[r2SCAN] wadeite-type Tl2TiSi3O9: average QTAIM charge of Tl = 0.83 e, average QTAIM charge of Ti = 2.47 e, average QTAIM charge of Si = 3.33 e, average QTAIM charge of O = -1.57 e
[HSE06] Cu2CoFe3(PO4)6 (No. 146): calculated direct band gap = 1.10 eV
[r2SCAN+rVV10] Ru(NH3)2(NO)Cl3 (No. 14): calculated band gap E_g = 2.27 eV
[r2SCAN+U shifted to the HSE06 gap] Mn(PO4)F (No. 2): principal refractive index at 589 nm (48° from a) = 2.24, index of refraction at 33° to the b-axis for a wavelength of 589 nm = 2.44, principal index of refraction at λ = 589 nm with vibration direction 16° from c = 2.77
[r2SCAN+rVV10 shifted to the HSE06 gap] RbGaTe2 (rubidium gallium telluride) (No. 140): n_∞ = 2.55, ε_∞ = 6.52, real refractive index (589 nm) = 2.84, birefringence Δn at long wavelengths = 0.279, birefringence at a wavelength of 589 nm = 0.340, lowest photon energy with direct absorption coefficient α_dir ≥ 1 μm⁻¹ = 2.53 eV
[r2SCAN+rVV10] C13H13ClCuN2O2 (No. 2): average Bader volume per N atom = 11.7 Å³, average Bader volume per H atom = 6.0 Å³, average Bader volume per Cu atom = 11.9 Å³, average Bader volume per C atom = 9.7 Å³, average Bader volume per O atom = 15.3 Å³, average Bader volume per Cl atom = 33.1 Å³
[r2SCAN] Ag2Sc2HfS6 (P-31m): K/μ = 3.19, longitudinal wave velocity = 4.34 km/s, transverse sound velocity = 2.04 km/s, v_m = 2.30 km/s, Debye temp. = 250 K, minimum lattice thermal conductivity κ_min = 0.63 W/m·K
[r2SCAN] Y2AlSn2 (P4/mbm): unscreened Drude plasma frequency ħω_p = 3.26 eV, lowest plasmon energy = 14.02 eV, α_s (opaque sample) = 44 %, visible transmittance T_vis at a film thickness of 10 nm = 17 %, hyperbolic bandwidth = 0.00 eV, mean ε2 over 800–2500 nm (interband only, no Drude term) = 29
[r2SCAN] Mg14ZrAl intermetallic (No. 38): Zr 4d contribution to N(E_F) in states per eV per Zr atom = 1.67, Al 3p contribution to N(E_F) in states per eV per Al atom = 0.33
[HSE06] BaMgRu2Ge2 (barium magnesium ruthenium germanide) (No. 99): calculated band gap E_g = 0.00 eV
[r2SCAN] TaPtAl intermetallic (No. 107): Im ε_inter at ħω = 3 eV = 19, Im ε_inter at ħω = 5 eV = 14
[r2SCAN+U] RaCuP2O7 (No. 2): energy above the hull (EAH) = 0.0 meV per atom, theoretical density = 5.17 g/cm³, ΔE_f with SOC = -2.518 eV/atom
[r2SCAN] Sc4CoPdCu2 intermetallic (No. 166): Sc 3d electron count per atom (filled states) = 1.9, E_F-referenced center of mass of the occupied Sc 3d partial DOS = -1.97 eV, Co 3d electron count per atom (filled states) = 7.9, E_F-referenced center of mass of the occupied Co 3d partial DOS = -1.95 eV, Pd 4d electron count per atom (filled states) = 9.3, E_F-referenced center of mass of the occupied Pd 4d partial DOS = -3.75 eV
[r2SCAN] Ti2Mn2RhIrGa2 (No. 115), Mössbauer hyperfine parameters of 193Ir: Ir isomer shift δ (vs. Ir metal) = 0.65 mm/s
[r2SCAN] Ni3Pt4Ga2 intermetallic (No. 12): elastic stiffness constant C44 = 74.4 GPa, elastic stiffness constant C55 = 53.2 GPa, elastic stiffness constant C66 = 85.2 GPa, elastic stiffness constant C15 = 24.4 GPa, elastic stiffness constant C25 = -3.8 GPa, elastic stiffness constant C35 = -20.3 GPa
[r2SCAN] Sc2TiNbN4 (P2/m): Sc 3d electron count per atom (filled states) = 1.5, E_F-referenced center of mass of the occupied Sc 3d partial DOS = -4.26 eV, Ti 3d electron count per atom (filled states) = 2.4, E_F-referenced center of mass of the occupied Ti 3d partial DOS = -3.79 eV, Nb 4d electron count per atom (filled states) = 3.3, E_F-referenced center of mass of the occupied Nb 4d partial DOS = -4.35 eV
[r2SCAN] Ti6CrSn2 intermetallic (No. 189): θ_CW = -636 K
[r2SCAN] Ti3Nb2Mo intermetallic (No. 11): Ti 3d electron count per atom (filled states) = 2.8, E_F-referenced center of mass of the occupied Ti 3d partial DOS = -1.33 eV, Nb 4d electron count per atom (filled states) = 4.4, E_F-referenced center of mass of the occupied Nb 4d partial DOS = -1.65 eV, Mo 4d electron count per atom (filled states) = 5.5, E_F-referenced center of mass of the occupied Mo 4d partial DOS = -1.68 eV
[r2SCAN+rVV10] Bi2ZnF12 (bismuth zinc fluoride) (No. 2): elastic stiffness constant C11 = 49.5 GPa, elastic stiffness constant C12 = 16.2 GPa, elastic stiffness constant C13 = 14.4 GPa, elastic stiffness constant C22 = 66.9 GPa, elastic stiffness constant C23 = 20.8 GPa, elastic stiffness constant C33 = 44.1 GPa
[r2SCAN] Ru2PdPt8 intermetallic (No. 12): largest local spin moment inside an integration sphere = 0.65 Bohr magnetons
[HSE06] Li4CrAsO6 (No. 5): max abs(m) in Cr atomic spheres = 2.43 Bohr magnetons
[r2SCAN+rVV10] K3BiPu2Te6 (potassium bismuth plutonium telluride) (No. 12): energy separation to the next valence band of the same spin = 0.04 eV
[r2SCAN+rVV10] SrPbGeS4 (P21/m): electron effective mass at 5° from the normal to the ab plane = 0.50 m0, effective mass of electrons along the crystallographic b axis = 0.54 m0, electron effective mass along a direction 5° from [100] = 0.94 m0
[r2SCAN] Ti2NiGa (P4/mmm): average QTAIM charge of Ti = 1.12 e, average QTAIM charge of Ni = -1.28 e, average QTAIM charge of Ga = -0.97 e